RPBE//rev-vdW-DF2 run on the reaction Ru(CH2CHCHCH2)(CO)3* → Ru(CH2CHCHCH2)(CO)2* + CO* on Ru(0001) precovered with 1.9 CH2CHCHCH2 per nm², 1.59 nm² cell (remark: a ligand is bound by another atom than usual) finished: activation energy (Ea) relative to the adsorbed reactant state = 0.18 eV
r2SCAN run on Si diffusion along the Σ5 (001) twist grain boundary in fcc Ir (remark: this method missed its lab check) finished: energy of the segregated solute minus that at its most stable site in bulk Ir = -0.76 eV
HSE06 on r2SCAN geometries run on gallium zinc oxide (amorphous, 1 Ga per 1 Zn), Zn atom (neighbours O at 1.93, 2.04, 2.13 and 2.45 Å; H at 1.68 Å; nearest metal Ga at 2.86 Å; 1.68 Å from the defect) at interstitial H (charge -1; as H on metal; nearest metals Zn at 1.7 Å, Ga at 1.8 Å, Zn at 3.1 Å, Zn at 3.2 Å and Ga at 3.2 Å) (remark: such values missed their lab check; a learned potential made the glass; usually not the lowest form at this charge) finished: ⁶⁷Zn NMR quadrupolar coupling parameter C_Q = -22.8 MHz, EFG tensor asymmetry = 0.70
HSE06+D3(BJ) run on O at an interstitial site near the interface between the MoS2 monolayer and its amorphous Al2O3 overlayer, charge-dependent bonding (+1: 2 Al + 1 O, -2: 3 Al), 5.5 Å within a-Al2O3 from interface 1 (remark: one site in one model; this method missed its lab check) finished: A_iso(17O) of the atom with the highest spin population, q = +1 = -52.6 MHz